Simulation summary

harmonic transition-state theory on r²SCAN+rVV10//rev-vdW-DF2 run on CHCHCHCHCH(a) → CHCHCHCHC(a) + H(a) on the Ru(10-11) facet (remark: the same calculation in rev-vdW-DF2 missed its lab check on barriers) finished: log10 of the forward rate constant in s⁻¹ (200 °C) = 11.1, log10 of the forward rate constant in s⁻¹ (300 °C) = 11.5, log10 of the forward rate constant in s⁻¹ (400 °C) = 11.7, log10 of the backward rate constant in s⁻¹ (300 °C, per site at unit coverages) = 4.2
harmonic transition-state theory on optB88-vdW//rev-vdW-DF2 run on reaction Cu(cyclo[CCHCHCHCH])(P(CH3)3)* → Cu(P(CH3)3)* + cyclo[CCHCHCHCH]* on Cu(111) (remark: the same calculation in rev-vdW-DF2 missed its lab check on barriers) finished: log10 of the forward rate constant in s⁻¹ (200 °C) = 4.5, log10 of the forward rate constant in s⁻¹ (300 °C) = 6.1, log10 of the forward rate constant in s⁻¹ (400 °C) = 7.3, log10 of the backward rate constant in s⁻¹ (300 °C, per site at unit coverages) = 13.1
harmonic transition-state theory on RPBE//rev-vdW-DF2 run on surface step CH3C(ads) → CH2C(ads) + H(ads) on CsCl-structured RuSi(110) with mixed Ru/Si termination finished: log10 of the forward rate constant in s⁻¹ (200 °C) = 7.2, log10 of the forward rate constant in s⁻¹ (300 °C) = 8.2, log10 of the forward rate constant in s⁻¹ (400 °C) = 8.8, log10 of the backward rate constant in s⁻¹ (300 °C, per site at unit coverages) = 9.1
harmonic transition-state theory on r²SCAN+rVV10//rev-vdW-DF2 run on surface step NH2* + O* ⟶ NH* + OH* on Al3Ta(110) terminated by Al (remark: the same calculation in rev-vdW-DF2 missed its lab check on barriers) finished: log10 of the forward rate constant in s⁻¹ (200 °C, per site at unit coverages) = 1.1, log10 of the forward rate constant in s⁻¹ (300 °C, per site at unit coverages) = 3.2, log10 of the forward rate constant in s⁻¹ (400 °C, per site at unit coverages) = 4.6, log10 of the backward rate constant in s⁻¹ (300 °C, per site at unit coverages) = 6.4
harmonic transition-state theory on r²SCAN+rVV10//rev-vdW-DF2 run on dissociation of SiCl2N(C(CH3)(NCH(CH3)2))(CH(CH3)2)* into SiClN(C(CH3)(NCH(CH3)2))(CH(CH3)2)* and Cl* on Ni-terminated δ-Ni2Si(100) (b < a < c setting) (remark: the same calculation in rev-vdW-DF2 missed its lab check on barriers; the barrier may be too low, as DFT didn't follow the whole path) finished: log10 of the forward rate constant in s⁻¹ (200 °C) = 10.2, log10 of the forward rate constant in s⁻¹ (300 °C) = 10.7, log10 of the forward rate constant in s⁻¹ (400 °C) = 11.0, log10 of the backward rate constant in s⁻¹ (300 °C, per site at unit coverages) = 5.4
harmonic transition-state theory on rev-vdW-DF2 run on CHNH2* → NH2* + CH* step on Si-terminated RhSi(011), MnP prototype, with b < a < c (remark: this method missed its lab check on barriers) finished: log10 of the forward rate constant in s⁻¹ (200 °C) = 3.5, log10 of the forward rate constant in s⁻¹ (300 °C) = 5.0, log10 of the forward rate constant in s⁻¹ (400 °C) = 6.1, log10 of the backward rate constant in s⁻¹ (300 °C, per site at unit coverages) = 3.5
harmonic transition-state theory on rev-vdW-DF2 run on *Co(CH2CHCH) → *Co + *CH2CHCH on CoSi(100), Co/Si-terminated (remark: this method missed its lab check on barriers) finished: log10 of the forward rate constant in s⁻¹ (200 °C) = -1.7, log10 of the forward rate constant in s⁻¹ (300 °C) = 0.8, log10 of the forward rate constant in s⁻¹ (400 °C) = 2.5, log10 of the backward rate constant in s⁻¹ (300 °C, per site at unit coverages) = 5.9
harmonic transition-state theory on optB88-vdW//rev-vdW-DF2 run on MoNI2* → MoI2* + N* on the Mo/N-terminated β-Mo2N(001) surface (remark: the same calculation in rev-vdW-DF2 missed its lab check on barriers; only an estimate, as no saddle converged) finished: log10 of the forward rate constant in s⁻¹ (200 °C) = -0.2, log10 of the forward rate constant in s⁻¹ (300 °C) = 1.9, log10 of the forward rate constant in s⁻¹ (400 °C) = 3.4
harmonic transition-state theory on RPBE//rev-vdW-DF2 run on reaction NiCp2* → Ni(Cp)* + (Cp)* on Ni/Si-terminated NiSi(111) (remark: the saddle has no imaginary mode on a rigid slab; the saddle is mainly another motion than the bond's breaking) finished: log10 of the forward rate constant in s⁻¹ (200 °C) = -3.1, log10 of the forward rate constant in s⁻¹ (300 °C) = -0.3, log10 of the forward rate constant in s⁻¹ (400 °C) = 1.7, log10 of the backward rate constant in s⁻¹ (300 °C, per site at unit coverages) = -17.0, log10 of the reaction probability per collision from the gas (300 °C) = -13.8
harmonic transition-state theory on optB88-vdW//rev-vdW-DF2 run on dissociation of adsorbed CH3CH2CH2 into CH3CHCH2* and H* on Al-terminated Al3Ti(110) (remark: the same calculation in rev-vdW-DF2 missed its lab check on barriers) finished: log10 of the forward rate constant in s⁻¹ (200 °C) = 2.0, log10 of the forward rate constant in s⁻¹ (300 °C) = 3.9, log10 of the forward rate constant in s⁻¹ (400 °C) = 5.2, log10 of the backward rate constant in s⁻¹ (300 °C, per site at unit coverages) = 8.4
harmonic transition-state theory on r²SCAN+rVV10//rev-vdW-DF2 run on the reaction C2H6* → 2 CH3* on Mo(110) (remark: the same calculation in rev-vdW-DF2 missed its lab check on barriers; only an estimate, as no saddle converged) finished: log10 of the forward rate constant in s⁻¹ (200 °C) = -0.2, log10 of the forward rate constant in s⁻¹ (300 °C) = 1.5, log10 of the forward rate constant in s⁻¹ (400 °C) = 2.7, log10 of the backward rate constant in s⁻¹ (300 °C, per site at unit coverages) = -7.3, log10 of the reaction probability per collision from the gas (300 °C) = -9.9
harmonic transition-state theory on r²SCAN+rVV10//rev-vdW-DF2 run on dissociation of adsorbed AlClI3 into adsorbed AlClI2 and an adsorbed I atom on Al-terminated γ-TiAl(110) (remark: the same calculation in rev-vdW-DF2 missed its lab check on barriers; a bond is so stretched that an adsorbate may be little more than its pieces; only an estimate, as no saddle converged; the slab's lower magnetic state isn't used) finished: log10 of the forward rate constant in s⁻¹ (200 °C) = 12.1, log10 of the forward rate constant in s⁻¹ (300 °C) = 12.2, log10 of the forward rate constant in s⁻¹ (400 °C) = 12.2
harmonic transition-state theory on optB88-vdW//rev-vdW-DF2 run on SiCl3F* decomposition to SiCl3* + F* on the Si termination of C49-TiSi2(021) in the a < c < b cell setting (remark: the same calculation in rev-vdW-DF2 missed its lab check on barriers; DFT didn't follow the whole path) finished: log10 of the forward rate constant in s⁻¹ (200 °C) = 6.5, log10 of the forward rate constant in s⁻¹ (300 °C) = 7.5, log10 of the forward rate constant in s⁻¹ (400 °C) = 8.2, log10 of the backward rate constant in s⁻¹ (300 °C, per site at unit coverages) = 3.0, log10 of the reaction probability per collision from the gas (300 °C) = -5.1
harmonic transition-state theory on rev-vdW-DF2 run on elementary step cyclo[CCH2CH2CH(O)CHCH2CH2CH]* → cyclo[CCH(O)CH2CH2CCHCH2CH2]* + H* on the Rh(211) surface (remark: this method missed its lab check on barriers) finished: log10 of the forward rate constant in s⁻¹ (200 °C) = 11.2, log10 of the forward rate constant in s⁻¹ (300 °C) = 11.6, log10 of the forward rate constant in s⁻¹ (400 °C) = 11.9, log10 of the backward rate constant in s⁻¹ (300 °C, per site at unit coverages) = 7.8
harmonic transition-state theory on r²SCAN+rVV10//rev-vdW-DF2 run on reaction Mo((CH3)3CN)* → Mo(CH3C(CH2)(CH3)N)* + H* on Si-terminated tetragonal MoSi2(112) (remark: the same calculation in rev-vdW-DF2 missed its lab check on barriers; the barrier may be too low, as DFT didn't follow the whole path) finished: log10 of the forward rate constant in s⁻¹ (200 °C) = 1.9, log10 of the forward rate constant in s⁻¹ (300 °C) = 3.7, log10 of the forward rate constant in s⁻¹ (400 °C) = 5.0, log10 of the backward rate constant in s⁻¹ (300 °C, per site at unit coverages) = 3.2
harmonic transition-state theory on RPBE//rev-vdW-DF2 run on C-N bond scission in adsorbed CN to give C* + N* on Al/Sc-terminated Al3Sc(111) (remark: the surface itself rearranges) finished: log10 of the forward rate constant in s⁻¹ (200 °C) = 4.1, log10 of the forward rate constant in s⁻¹ (300 °C) = 5.7, log10 of the forward rate constant in s⁻¹ (400 °C) = 6.8